Calculated properties

Within hybrid DFT (HSE06), ordered KBr₀.₇₅Cl₀.₂₅ [#65] is found to have a calculated band gap of 5.8 eV.
Au₂CaGe₂ [#139] was studied in DFT (r2SCAN), where its average interband contribution to Im(ε) in the 800–2500 nm range equals 14.
PdRh₂Nb [#123] was studied in DFT (r2SCAN), where its reflectance at 450 nm equals 65 %, its reflectance at 550 nm equals 65 %, its reflectance at 633 nm equals 63 % and its reflectance at 650 nm equals 64 %.
Within r2SCAN+U, Cr₂Sc₂O₇ [#12] is found to have a formation energy per atom of -2.9 eV per atom.
Within r2SCAN+U, SrSnVO5 [C2/c] is found to have a mean V spin moment together with the spin it induces in its surroundings of 1 μB.
SnGa₂Cl₈ [#12] was studied in r2SCAN+rVV10 shifted to the HSE06 gap, where its refractive index nb at 589 nm equals 1.84, its refractive index n for 589 nm light polarised at 35° to the c axis equals 1.94 and its 589 nm refractive index along an indicatrix axis inclined at 21° to a equals 1.95.
Within r2SCAN+rVV10, TaCr₂S₆ [#12] is found to have a N(EF) including spin-orbit coupling of 0.30 per eV per atom and a SOC-corrected cohesive energy of 4.70 eV per atom.
Within DFT (r2SCAN), AlInAg₂Pd₂Hf₂ [#115] is found to have an EFG tensor eigenvalue Vzz for In of 1.97 ×10²¹ V/m², an EFG asymmetry (In) of 0.00, a magnitude of e²qQ/h at the In site of 36.9 MHz, an In NQR frequency ν_NQR (highest line) of 6.14 MHz, an EFG tensor eigenvalue Vzz for Al of 0.43 ×10²¹ V/m² and an EFG asymmetry (Al) of 0.00.
C₁₈H₁₂Cl₂N₂O [#2] was studied in r2SCAN+rVV10, where its minimum C–H interatomic distance equals 1.08 Å, its minimum C–O interatomic distance equals 1.23 Å, its minimum C–N interatomic distance equals 1.33 Å, its nearest-neighbour spacing d(N–N) equals 1.35 Å, its nearest-neighbour spacing d(C–C) equals 1.36 Å and its minimum C–Cl interatomic distance equals 1.73 Å.
Within DFT (r2SCAN), In₃PdNi₂Mg₃ [#189] is found to have a Ni 3d partial density of states at the Fermi level per eV per Ni atom of 0.54, a Pd 4d partial density of states at the Fermi level per eV per Pd atom of 0.11, an In 5s partial density of states at the Fermi level per eV per In atom of 0.084 and an In 5p partial density of states at the Fermi level per eV per In atom of 0.42.
Al₂ZnAg₄La [#166] was studied in DFT (r2SCAN), where its magnitude of e²qQ/h at the Zn site equals 1.97 MHz, its Zn NQR frequency ν_NQR (highest line) equals 0.591 MHz, its EFG tensor eigenvalue Vzz for Al equals 0.71 ×10²¹ V/m², its EFG asymmetry (Al) equals 0.00, its magnitude of e²qQ/h at the Al site equals 2.51 MHz and its Al NQR frequency ν_NQR (highest line) equals 0.753 MHz.
Within r2SCAN+U, CoAg₆F₁₂ [#2] is found to have a N(EF) of 0.36 per eV per atom.
Within DFT (r2SCAN), Ni3PtSi4 [Pm] (remark: metallic, and in good metals electrons carry most of the heat) is found to have a K/μ of 1.99, a longitudinal sound velocity vL of 6.23 km s⁻¹, a shear sound velocity of 3.41 km s⁻¹, a vm of 3.81 km s⁻¹, a Debye temperature (ΘD) of 485 K and a minimum lattice contribution to the thermal conductivity of 1.3 W/(m·K).
Within DFT (r2SCAN), Mo₅Fe₃N₈ [#12] is found to have a minimum Mo–N interatomic distance of 2.08 Å and a minimum Fe–N interatomic distance of 2.14 Å.
Sc3IrZn3Ge2 [P-62m] was studied in DFT (r2SCAN), where its average Bader charge of Sc equals 1.57 e, its average Bader charge of Ir equals -1.78 e, its average Bader charge of Zn equals 0.05 e and its average Bader charge of Ge equals -1.54 e.
C₁₀H₁₂CoNO₇P [#2] was studied in r2SCAN+rVV10, where its minimum H–O interatomic distance equals 0.98 Å, its minimum H–C interatomic distance equals 1.08 Å, its minimum C–O interatomic distance equals 1.23 Å, its minimum N–C interatomic distance equals 1.32 Å, its nearest-neighbour spacing d(C–C) equals 1.38 Å and its minimum P–O interatomic distance equals 1.52 Å.
NbNi2Zn [Fm-3m] was studied in DFT (r2SCAN) (remark: metallic, and in good metals electrons carry most of the heat), where its K/μ equals 3.77, its longitudinal sound velocity vL equals 5.48 km s⁻¹, its shear sound velocity equals 2.42 km s⁻¹, its vm equals 2.74 km s⁻¹, its Debye temperature (ΘD) equals 347 K and its minimum lattice contribution to the thermal conductivity equals 1.0 W/(m·K).
C₁₀H₁₀AuN₂S₈ [#2] was studied in r2SCAN+rVV10, where its hull distance equals 201 meV/atom, its E_coh per atom equals 4.44 eV per atom, its volumetric mass density equals 2.51 g cm⁻³ and its SOC-corrected formation energy equals 0.027 eV per atom.
Within DFT (r2SCAN), La5GaAl2 [I4/mcm] is found to have a nearest-neighbour spacing d(Al–Al) of 2.91 Å, a nearest-neighbour spacing d(La–La) of 3.10 Å and a minimum La–Ga interatomic distance of 3.20 Å.
Within r2SCAN+U, NpPaSr₂O₆ [#14] is found to have an absolute value of the spin moment μS at the Np site (SOC included) of 3.25 μB and a total spin moment M_spin with spin–orbit coupling (SOC) of 3.86 μB per formula unit.
Pd₂IrMg₈ [#71] was studied in DFT (r2SCAN), where its plasma energy equals 5.15 eV, its RMS Fermi velocity equals 7.07 ×10⁵ m/s, its ρ0λ product equals 13.7 ×10⁻¹⁶ Ω m², its minimum plasma frequency equals 4.08 eV, its largest intraband plasma frequency equals 5.66 eV and its ρλ product along the best axis equals 11.4 ×10⁻¹⁶ Ω m².
Sn₃In₂Br₈ [#12] was studied in r2SCAN+rVV10, where its formation energy per atom equals -0.7 eV per atom.
Within hybrid DFT (HSE06), OsLiRbBr₆ [#149] is found to have a calculated minimum vertical gap between the valence and conduction bands of 1.47 eV.
Within DFT (r2SCAN), AlHf₅ [#65] is found to have an interband contribution to ε2 at 3 eV of 14 and an interband contribution to ε2 at 5 eV of 9.4.